First-principles data

Compound	Space group	Case	Theory	Result
In4SbAs3	P-43m	+3% biaxial strain in the (001) plane	PBEsol	density 5.524 g/cm³; mean distance to the nearest neighbour 2.687 Å; shortest distance from As to its first shell of neighbours 2.671 Å; longest distance from As to its first shell of neighbours 2.676 Å; strain normal to the (001) plane -3.503 %
AuInSb2	No. 12	-	PBEsol+SOC	density of states within about 0.2 eV of the Fermi level 0.484 states/eV per atom
Fe3N4	No. 227	-	r2SCAN+rVV10	net moment 0.2 μB/atom
HfWSTe3	No. 156	-	rVV10	volume 26 Å³/atom
InB2N3	No. 156	-3.6% uniaxial strain along [0001], other dimensions held	PBEsol	hole mass (harmonic mean over directions) 0.998 m_e
Ge2Au2Te5	No. 156	P3m1 order with 14% unlike pairs	PBEsol	volume 25 Å³/atom
AlB2N3	No. 12	-	rVV10	energy of formation -1.0 eV/atom
Ba3Mg2Bi3	P-4m2	at 1.5 GPa	PET-OMat-S (machine-learned potential)	volume 38 Å³/atom